Calculated properties

Cu3Co4 (space group #166) / EAM (force field) / lowest zone-centre optic mode frequency (negative when imaginary) 49.99 cm⁻¹
Pb8S3Se4Te (space group P4/mmm) / r2SCAN / electron effective mass m* 0.17 m0